Simulation summary

## ZrSi$_2$ (zirconium disilicide) (No. 63), niobium-for-zirconium substitution
RPBE on r2SCAN geometries results
remark: not checked against measurements
solution energy (against bulk Nb and bulk Zr): 0.93 eV

## amorphous Ga-Zn oxide (Ga:Zn = 5:1), O atom (bonded to 3 Ga at 1.87 to 1.93 Å), defect-free, quenched sample 3
r²SCAN results
remark: such values missed their lab check; a learned potential made the glass
quadrupole coupling C_Q of ¹⁷O: 5.59 MHz
field-gradient asymmetry η: 0.36